Calculated properties

## Mg6RhAg5 in Immm
linear response in r²SCAN results
r2SCAN electron-phonon coupling constant λ including any spin-orbit correction: 0.26

## shandite-type Ni₃In₂S₂
linear response in r²SCAN results
r2SCAN electron-phonon coupling constant λ including any spin-orbit correction: 0.24

## Zr₃C₂S in P6₃/mmc
linear response in r²SCAN results
r2SCAN electron-phonon coupling constant λ including any spin-orbit correction: 0.18

## Dy₃CS₂ in C2/m, spin-orbit: if heavy
linear response in r²SCAN results
r2SCAN electron-phonon coupling constant λ including any spin-orbit correction: 0.34

## Y₂Cu₂Si₃ in Cmcm, spin-orbit: if heavy
linear response in r²SCAN results
r2SCAN electron-phonon coupling constant λ including any spin-orbit correction: 0.31

## Ba₂CaRh in C2/m, spin-orbit: if heavy
linear response in r²SCAN results
r2SCAN electron-phonon coupling constant λ including any spin-orbit correction: 0.24

## Ba₃Nb₂O₇ in I4/mmm
linear response in r²SCAN results
r2SCAN electron-phonon coupling constant λ including any spin-orbit correction: 0.20

## BaNi2P2 in I4/mmm
linear response in r²SCAN results
r2SCAN electron-phonon coupling constant λ including any spin-orbit correction: 0.65